Formula	Space group	Case	Functional	Remark	Result
Ba-doped polar orthorhombic HfO2 (Pca2₁) with Ba on 6.25% of cation sites and charge-compensating vacancies on 3.12% of O sites	-	stress-free, one Hf30Ba2O62 SQS, monodomain, 1 = long axis, 3 = polarization direction with fluorite as the nonpolar reference	r2SCAN meta-GGA	not checked against measurements	stress-form piezoelectric constant (e33) -1.36 C/m²; stress-form piezoelectric constant (e31) -1.89 C/m²; stress-form piezoelectric constant (e32) -1.84 C/m²; stress-form piezoelectric constant (e15) -0.45 C/m²; stress-form piezoelectric constant (e24) 0.41 C/m²
reaction Ni(CH2CHCH2)(Cp)* → Ni(Cp)* + CH2CHCH2* on Ni(111)	-	-	harmonic transition-state theory on RPBE//rev-vdW-DF2	the path may rise further; only an estimate, as no saddle converged; the reactant is unbound in this method, so this means little	200 °C forward rate constant, log10(k/s⁻¹) 6.7; 300 °C forward rate constant, log10(k/s⁻¹) 7.6; 400 °C forward rate constant, log10(k/s⁻¹) 8.3
anatase TiO2 supercell of 8 formula units with 1 Ta substituting for Ti and 1 N for O	-	lowest-energy configuration found, relaxed at zero stress, space group Cm, ideal anatase axes a ≤ b, single domain, clamped, 0 K	r²SCAN+rVV10 with PBEsol's Born charges and ε∞	this method missed its lab check	dielectric constant along b between fields of ±1 MV/cm 64.9; induced polarization along b at 1 MV/cm (stiffer sense) 5.62 μC cm⁻²; Wst (1 MV/cm, E ∥ b, stiffer sense) 2.75 J/cm³; induced polarization along b at 1 MV/cm for the field polarity with the larger response 5.70 μC cm⁻²; stored energy density at 1 MV/cm along the b axis for the softer field polarity 2.82 J/cm³
Cu	Fm-3m, #225	[100] tensile test at a constant confining pressure of 8 GPa, other stresses relaxed, stress and strain measured from the hydrostatically compressed state	r2SCAN meta-GGA	past the first instability in r2SCAN	true stress at 25% elongation 30.4 GPa; true stress at 27.5% elongation 32.2 GPa; true stress at 30% elongation 33.6 GPa; true stress at 32.5% elongation 34.7 GPa; true stress at 35% elongation 35.4 GPa; true stress at 37.5% elongation 35.8 GPa
bare Si(100), with buckled dimers (p(2×2))	-	C atom (bonded to 2 H, C and Al; C-C 1.52 Å, C-Al 2.03 Å) of intact adsorbed AlEt3, coverage 0.85 per nm²	PBEsol ΔSCF on r²SCAN+rVV10 geometries	its lab check passed, but had no case like this; at best metastable, as a reacted form is lower	C 1s core-electron binding energy (CEBE) from the adsorbate-free substrate's vacuum level on a scale anchored to one measured line 288.10 eV
hydroxylated (-111) surface of monoclinic HfO2 with 2.3 terminal and 2.3 bridging OH groups per nm²	-	surface Hf atom (bonded to 6 O, and to N of the adsorbate; 1.7 Å below the adsorbate-free surface's top heavy atom; one of 2 alike) beside intact adsorbed Hf(NEtMe)4, coverage 0.76 × 10¹⁴ cm⁻²	r²SCAN ΔSCF on r²SCAN+rVV10 geometries	its lab check passed, but had no case like this; its calibration, in a metal, may not carry over; less sure for a transition metal in a compound	Hf 4f7/2 core-electron binding energy (CEBE) from the adsorbate-free substrate's vacuum level on a scale anchored to one measured line 21.27 eV
amorphous In-Ga-Zn-O (In:Ga:Zn = 5:1:6)	-	Zn atom (bonded to 4 O; to 5 O without the defect; 3.45 Å from the defect) at an O vacancy holding one H (charge -1; as H on metal; the missing O was bonded to 2 In and 2 Zn; nearest metals In at 1.6 Å, In at 1.9 Å, In at 2.5 Å, Zn at 2.5 Å and Zn at 2.8 Å)	r2SCAN meta-GGA	not checked against measurements; a learned potential made the glass; it may ionize in a larger cell; metals trap two of the electrons, and in HSE06 such forms are almost never as stable as charge +1; includes a lasting rearrangement of the glass; without the cell's charged background, about 0.2 eV higher per unit of positive charge; with the core hole its sign may differ	initial-state zinc 1s core-electron binding energy minus its mean value in the film without defects -0.12 eV; Zn 1s binding energy shift in the initial-state approximation, relative to the same atom without the defect 0.14 eV
In-Zn-O in the amorphous phase (In:Zn at. ratio 1:2)	-	H atom (neighbours Zn at 1.76 Å (which has 4 O), Zn at 1.78 Å (3 O); nearest O at 2.35 and 2.64 Å) with the most spin in its sphere at interstitial H (charge 0; as H on metal; nearest metals Zn at 1.8 Å, Zn at 1.8 Å, In at 3.0 Å, In at 3.1 Å and Zn at 3.2 Å)	LAK on r²SCAN geometries	a learned potential made the glass; the structure isn't a minimum in HSE06; this form is never the stable one in HSE06	¹H Fermi contact hyperfine coupling 649 MHz; principal ¹H hyperfine coupling constant of least magnitude 648 MHz; second-strongest principal hyperfine coupling to the hydrogen-1 nucleus 649 MHz; ¹H HFCC (largest-magnitude principal component) 651 MHz
clean Mo(110)	-	surface Mo atom (bonded to 10 Mo, and to N of the adsorbate; 0.1 Å above the adsorbate-free surface's top heavy atom; one of 2 alike) beside the adsorbed product of the step N2H4 → NHNH2* + H* (N2H4 dissociates at a bond to H), coverage 0.89 × 10¹⁴ cm⁻²	r²SCAN+rVV10	the product may have lower forms	d_min(Mo–Mo) 2.64 Å; longest Mo-Mo bond distance 3.19 Å; distance from surface Mo to the bonded N atom of the adsorbate 2.13 Å
w-GaN:B with B at 4.17% of cation sites	-	(0001) epitaxial film, biaxial strain of +1%, alloy modelled by one Ga46B2N48 SQS, spatially uniform P reversal passing through hexagonal BN-like layers	DFT (PBEsol)	the same calculation in r2SCAN+rVV10 missed its lab check; real films switch at far lower fields	intrinsic Ec from the steepest slope of the path (forward) 39.2 MV/cm; backward intrinsic coercive field (maximum-slope estimate from the switching path) 39.2 MV/cm
Si0.5Ge0.5(100), with OH on each dimer's Si and H on its Ge, on alternate sides of the row	-	reaction O-H* + MoO2Cl2 → O-MoO2Cl* + HCl (first ligand exchange), cell cross-section 1.22 nm² parallel to the surface	transition-state theory on r²SCAN+rVV10	this method missed its lab check on barriers; one random arrangement of the alloy	log10 of the surface reaction rate constant in s⁻¹, starting from the adsorbed state, at 300 °C 8.1; log10 of the surface reaction rate constant in s⁻¹, starting from the adsorbed state, at 400 °C 8.8
gas-phase ligand exchange Ir(acac)(CO)2 + Al(CH3)2Cl → IrCl(CO)2 + Al(acac)(CH3)2	-	acac: acetylacetonate	r²SCAN-D4//ωB97X-D3(BJ)	not checked against measurements	enthalpy change of the reaction at 298 K -11.1 kJ/mol
N2 O1 Si2	Cmc21, #36	vacancy on the oxygen sublattice, charge -1, spin 1/2, about C1 symmetry, nucleus: O with 2 Si at 1.63 Å, 3.64 Å from the atom with the most spin	HSE06 hybrid DFT	-	smallest-magnitude principal value of the ¹⁷O hyperfine tensor -5.89 MHz; ¹⁷O A-tensor eigenvalue of intermediate magnitude -5.93 MHz; largest-magnitude principal value of the ¹⁷O hyperfine tensor -16.7 MHz; A_iso^core(¹⁷O) 2.69 MHz
gas-phase reaction PdCl2(PMe3)2 → PdCl2(PMe3) + PMe3	-	-	a collision-limit estimate on PBE0-D3(BJ)	not checked against measurements	log10 k∞ (s⁻¹), upper bound, 200 °C -0.4; log10 k∞ (s⁻¹), upper bound, 300 °C 3.0; log10 k∞ (s⁻¹), upper bound, 400 °C 5.4
Mg + Ir system (two neutral atoms in free space)	-	in the lowest electronic state located	scalar-relativistic r²SCAN	-	HOMO eigenvalue at an interatomic distance of 1.2 Å -3.55 eV; HOMO eigenvalue at an interatomic distance of 1.3 Å -3.97 eV; HOMO eigenvalue at an interatomic distance of 1.4 Å -4.32 eV; HOMO eigenvalue at an interatomic distance of 1.5 Å -4.01 eV; HOMO eigenvalue at an interatomic distance of 1.6 Å -4.42 eV; HOMO eigenvalue at an interatomic distance of 1.8 Å -4.09 eV
O adsorbed on clean Al(110), coverage 2.2 nm⁻²	-	simulation cell with a 0.90 nm² cross-section parallel to the surface	RPBE//r²SCAN+rVV10	r2SCAN+rVV10 missed its lab check on level shifts	work function 3.92 eV; shift in work function (ΔΦ) caused by the surface modification -0.11 eV
clean Ru(0001)	-	(1,3-cyclohexadiene)(p-cymene)ruthenium adsorbed on a full inhibitor layer of bis(dimethylamino)dimethylsilane (bound by SiMe2(NMe2)2 → SiC6H17N2* + ½ H2; 1.9 per nm²), cell footprint 1.57 nm²	optB88-vdW//r²SCAN+rVV10	not checked against measurements	E_ads of the molecule (negative = bound) -0.96 eV
amorphous SiO2 with 4.1 OH per nm²	-	etch step (*O)SiF3 + PF5(g) → *OPF4 + SiF4(g) (PF5 breaking the last Si-O back bond; once the site has reacted with 2 HF), at the Si that starts bonded to F at 1.56, F at 1.57, F at 1.57 and O at 1.60 Å, whose 1.60 Å bond breaks, 1.45 nm² cell	HSE06-D3(BJ)//r²SCAN+rVV10 with a ωB97M-V cluster correction	not checked against measurements; a better way to the gas may need less; one patch of a glass that a learned potential made; one site of one small amorphous model; the surface is metastable, as it has a lower form	desorption energy E_des of the volatile product 0.24 eV
Me-amd loss from adsorbed Al(Me-amd)(CH3), giving Al(CH3)* + Me-amd*, on Al/Ni-terminated NiAl(110)	-	Me-amd: N,N'-dimethylacetamidinate	r²SCAN+rVV10//rev-vdW-DF2	the same calculation in rev-vdW-DF2 missed its lab check; DFT didn't follow the whole path	barrier height from the adsorbed reactant to the transition state 0.48 eV
gaseous HCHO	-	name: formaldehyde	ωB97M-V//ωB97X-D3(BJ)	-	energy change on structural relaxation of the cation after vertical ionization -0.02 eV
H_i in amorphous InGaZnO4	-	defect charge 0, Zn–H bond of 1.73 Å, H to nearest O 2.42 Å	r2SCAN meta-GGA	a learned potential made the glass	net atomic charge of H from Bader analysis -0.08 e
amorphous In-Ga-Zn oxide (In:Ga:Zn = 1:3:6)	-	Zn atom (neighbours O at 1.94, 1.95 and 1.96 Å; H at 1.75 Å; nearest metal Ga at 2.88 Å; 1.75 Å from the defect) at interstitial H (charge 0; as H on metal; nearest metals Zn at 1.7 Å, Zn at 1.7 Å, Ga at 2.8 Å, Zn at 2.8 Å and Zn at 3.1 Å)	HSE06 on r²SCAN geometries	a learned potential made the glass; the structure isn't a minimum in HSE06; the isotropic part lacks core polarization; this form is never the stable one in HSE06	isotropic ⁶⁷Zn hyperfine coupling constant -28.4 MHz; zinc-67 principal hyperfine parameter A of smallest magnitude -11.7 MHz; ⁶⁷Zn HFC tensor principal value of intermediate magnitude -36.5 MHz; principal ⁶⁷Zn hyperfine coupling constant of largest magnitude -37.2 MHz
wurtzite AlN with Ga on 4.17% of the cation sites and Lu on 4.17% of the cation sites	-	stress-free, one quasi-random Al44Ga2Lu2N48 cell, single domain	HSE06 hybrid DFT	not checked against measurements	stress-form piezoelectric constant (e33) 1.56 C/m²; stress-form piezoelectric constant (e31) -0.61 C/m²; stress-form piezoelectric constant (e15) -0.33 C/m²; e31,f -1.11 C/m²
wurtzite AlN with Zn on 12.5% of the cation sites and compensating vacancies on 4.17% of the N sites	-	stress-free, one quasi-random Al42Zn6N46 cell	r2SCAN meta-GGA	the same calculation in r2SCAN+rVV10 missed its lab check	high-frequency relative permittivity ε∞ perpendicular to c 4.44; ε∞,∥ 4.69
clean (111) facet of Cu2O	-	ordered monolayer of the alcohol C18H38O (R-OH → RO* + H*, R = octadecyl, H* on a surface anion), coverage 4.84 molecules nm⁻², 3 per surface cell	rev-vdW-DF2	this kind of calculation missed its lab check; such tilts were far too large; a non-stoichiometric surface may be more stable; not every molecule is bonded to the surface; protons moved, so the layer isn't quite the equation's product; includes a rearrangement of the surface	tail tilt ⟨θ⟩ from the surface normal 33 °
amorphous In-Ga-Zn-O (In:Ga:Zn = 2:1:3)	-	O atom (bonded to 1 In, 1 Ga and 1 Zn at 1.87 to 2.22 Å), melt-quench model no. 2, without defects	HSE06 on r²SCAN geometries	such values missed their lab check; a learned potential made the glass	oxygen-17 quadrupolar coupling C_Q 4.41 MHz
amorphous Ta2O5 surface bearing 4.7 OH groups per nm²	-	HfCl4 adsorbed on a full inhibitor layer of aniline (bound by aniline + OH* → C6H6N* + H2O; 3.9 per nm²), less one molecule per cell,, cell footprint 1.27 nm²	optB88-vdW//r²SCAN+rVV10	not checked against measurements; one patch of a glass that a learned potential made; the slab has a lower form	E_ads of the molecule (negative = bound) -1.13 eV
amorphous In-Ga-Zn-O (In:Ga:Zn = 1:1:2)	-	O atom (bonded to 2 Ga and 1 Zn at 1.81 to 2.12 Å), melt-quench model no. 4, without defects	LAK on r²SCAN geometries	such values missed their lab check; a learned potential made the glass	oxygen-17 quadrupolar coupling C_Q -4.37 MHz
Al3 Ti1	I4/mmm, #139	free-standing (101) nanofilm (thickness 0.44 nm), D022 structure, 5 atomic layers, both faces Al-terminated and cut 0.87 Å above the next Al layer	PBEsol on rescaled r²SCAN geometries	functionals differ widely on its moments	largest atomic moment, m_max 0.00 Bohr magnetons
gas-phase reaction HfCp(NMe2)3 + H2O → Hf(NMe2)3(OH) + CpH	-	-	PBE0-D3(BJ)	-	absolute value of the TS imaginary frequency 1044 cm^-1; length of the O-H bond being cleaved at the first-order saddle point 1.282 Å; length of the Hf-C bond being cleaved at the first-order saddle point 3.768 Å; r‡(C···H), forming 1.354 Å; r‡(Hf···O), forming 2.094 Å
amorphous Ga2O3	-	O atom (neighbours Ga at 1.87 Å (which has 4 O), Ga at 1.88 Å (5 O), Ga at 1.89 Å (4 O); 2.4 Å from the defect) at an O vacancy (charge 0; the missing O was bonded to 4 Ga; nearest metals Ga at 1.5 Å, Ga at 1.8 Å, Ga at 2.3 Å, Ga at 2.3 Å and Ga at 3.4 Å), 1 eV broadening, energy scale calibrated to ZnO's measured peak	r²SCAN with a full core hole	such values missed their lab check; a learned potential made the glass	X-ray absorption onset E_onset at the O K edge (0.25 Mb criterion) 532.98 eV; O K-edge XAS intensity-weighted average energy (IWAE, 528–548 eV) 539.02 eV; energy position of peak 1 of 3 in the O K-edge X-ray absorption near-edge structure 534.4 eV; hν at the 2nd of 3 O K-edge absorption maxima 536.5 eV; O K-edge absorption peak energy (3rd of 3 peaks) 544.3 eV
SiClCH2CHCH2 adsorbed on Co/Si-terminated CoSi(100)	-	-	rev-vdW-DF2	-	minimum adsorbate–surface C–Co distance 2.06 Å; minimum adsorbate–surface Si–Co distance 2.28 Å; minimum Si(ads)-Si(surf) bond distance 2.65 Å; minimum adsorbate–surface Cl–Co distance 2.48 Å; longest carbon-carbon bond length in the adsorbate 1.50 Å; length of the C–Si bond in the adsorbed state 1.93 Å